Calculated properties

C30H30CoF6N6O2 in P-1 by DFT-HSE06 → calculated energy band gap 3.56 eV
Ba2Ca3Rh2 in C2/m by DFT-r2SCAN → calculated energy band gap 0.00 eV